First-principles data

According to r2SCAN+rVV10, bis(cyclopentadienyl)dimethylhafnium adsorbed on a full inhibitor layer of acetylacetone (enol) (bound by Hacac → C5H7O2* + ½ H2; 2.7 per nm²), less one molecule per cell, on bare Cu(111) (1.48 nm² cell) has a nearest-neighbor distance from the molecule's C to surface Cu of 2.91 Å, a height of the precursor Hf atom above the topmost heavy atom of the undisturbed layer of 1.5 Å and a net Bader charge of the adsorbed molecule of -0.01 e.